Formula; Case; Functional; Remark; Areal density of O(film)–Ag(electrode) contacts [per nm²]; Minimum O(film)–Ag(electrode) interatomic distance d_min [Å]; Mean interfacial bond length between film O and electrode Ag [Å]; Areal density of Ti(film)–Ag(electrode) contacts [per nm²]; Minimum Ti(film)–Ag(electrode) interatomic distance d_min [Å]; Mean interfacial bond length between film Ti and electrode Ag [Å]
tetragonal (P4mm) PbTiO3(001) sandwiched between short-circuited Ag(001) electrodes; 16 cation planes thick, ending in TiO2 below and PbO above, fcc Ag strained to fit the film, abrupt single-domain model, polarized toward the top interface, reached by spontaneous reversal from the opposite polarity, at the interface that the polarization points away from; r²SCAN+rVV10; "not checked against measurements; the electrode is strained by up to 5.0%; the film reconstructed here"; 13.3; 2.24; 2.24; 26.6; 3.21; 3.22